{"compound": "(V_O + F) complex near the SiO2/4H-SiC interface, polar faces", "system": "5.0 Å into a-SiO2 from interface 1, SiO2/4H-SiC(0001) (Si face)", "method": "DFT (r2SCAN)", "remark": "one site in one model; the same calculation in HSE06 missed its lab check", "thermodynamic charge-state transition energy (+1/0) measured from the valence band top of 4H-SiC [eV]": 1.87}